Calculations on Li2 S2 Se1 Si1 [Cc] with LC-ωPBE yield a Hill-averaged shear modulus G$_{H}$ of 18.61 GPa, a Young's modulus E in the Hill approximation of 48.04 GPa, a maximum zone-centre phonon frequency ω$_{max}$ of the modelled cell of 619.8 cm^-1, a Li$_{2}$SiSe$_{3}$–Li$_{2}$SiS$_{3}$ mixing energy (Cc endmembers as reference) of -9.329 meV per atom, a Poisson's ratio ν$_{H}$ in the Hill approximation of 0.291 and a polycrystalline longitudinal sound velocity of 4.984 km s⁻¹.